Compound	System	Theory	Remark	Result
(112) symmetric tilt grain boundary about the [1-10] axis in θ-CuAl2, with Co replacing Al	1.21 solute atoms per nm²	r2SCAN	may include another fault beside the boundary; a lower structure may exist; a lower, rearranged form isn't counted	minimum Co-Al distance 2.43 Å; minimum Co-Cu distance 2.54 Å; additional expansion perpendicular to the boundary plane vs. the clean boundary -0.11 Å
Co substituting for Sc at the Σ5 (210)[001] symmetric tilt grain boundary in L12 Al3Sc	0.89 solute atoms per nm²	r2SCAN	-	minimum Co-Al distance 2.41 Å; minimum Co-Sc distance 2.63 Å; additional expansion perpendicular to the boundary plane vs. the clean boundary -0.03 Å